Calculated properties

Ag-Cu compound AgCu₅ (P4/mmm) by PET-OMAD-S (machine-learned potential) => E_f 0.05 eV per atom
ZrAlSe (zirconium aluminum selenide) (P4/nmm) by PET-OMat-S (machine-learned potential) => E_f -0.87 eV per atom